First-principles data

We ran r²SCAN+rVV10 on an orthorhombic CsMoO2F3(112) slab [Imma] and found that its specific surface energy is 0.28 J/m^2.

When an orthorhombic Ba2YInTe5(010) slab [Cmc2_1] is calculated with r²SCAN+rVV10, the specific surface energy is 0.43 J/m^2.